Calculated properties

V_O near the Al$_{2}$O$_{3}$/Si(001) interface, 2.8 Å into the amorphous Al2O3 from interface 1, the upper (001) face of Si against Al2O3, total charge 0, reaction: the O vacancy + H2 → 2 H on its cations; RPBE (remark: one path at one site in one model; not checked against measurements); E$_{TS}$ − E$_{IS}$ 0.81 eV; reverse energy barrier 1.75 eV; reaction energy -0.94 eV
indium zinc oxide (amorphous, 5 In per 1 Zn), Zn atom (neighbours O at 1.93, 1.98, 1.98 and 2.11 Å; nearest metal Zn at 3.15 Å; 4.17 Å from the defect) at interstitial H (charge 0; as H on metal; nearest metals Zn at 1.8 Å, In at 2.2 Å, In at 2.8 Å, In at 3.0 Å and Zn at 3.1 Å); r2SCAN meta-GGA (remark: a learned potential made the glass; the structure isn't a minimum in HSE06; this form is never the stable one in HSE06); l = 0 component of the spin population in the atom's PAW augmentation sphere -0.003 electrons; atomic p spin population (PAW sphere) 0.004 electrons; net spin of d character in the atom's projector augmented-wave sphere 0.023 electrons
CH$_{3}$CH$_{2}$OH adsorbed on Ru(0001) precovered with 1.3 dmpd per nm², 1.59 nm² cell, dmpd: 2,4-dimethylpentadienyl; rev-vdW-DF2; shortest O–Ru bond length between adsorbate and surface 2.34 Å; longest C–H bond in the adsorbed species 1.11 Å; intra-adsorbate C–C bond length 1.51 Å; d_C–O of the adsorbed species 1.46 Å; d_O–H of the adsorbed species 0.99 Å
Ti substituting for Al at the Σ9 (221)[1-10] symmetric tilt grain boundary in CsCl-type RuAl, one solute atom per 0.80 nm²; r2SCAN meta-GGA (remark: not checked against measurements; the fracture surfaces are metastable); change in Griffith work of interfacial separation per solute atom (Rice-Wang, negative if embrittling), solute at the energetically preferred site on either fracture surface -0.06 eV; ΔW$_{sep}$ (solute at its lowest-energy fracture-surface site) -0.01 J/m^2; ΔE$_{seg}$,surf vs substitutional site in bulk RuAl, most stable site on either fracture surface, negative if bound -0.01 eV